Calculated properties

We ran rev-vdW-DF2 on atomic Cl adsorbed on Co/Si-terminated CoSi(100) precovered with 16.2 Si per nm² (1.17 nm² cell) (remark: the surface itself rearranges; the layer rearranges into a lower form than its reference; the layer is metastable) and found that its nearest surface Si distance from adsorbate Cl is 2.09 Å.
When Cl adatom on Si-terminated TaSi2(10-12) at an Cl precoverage of 5.2 nm⁻² (1.53 nm² cell) is calculated with rev-vdW-DF2, the nearest surface Si distance from adsorbate Cl is 2.11 Å.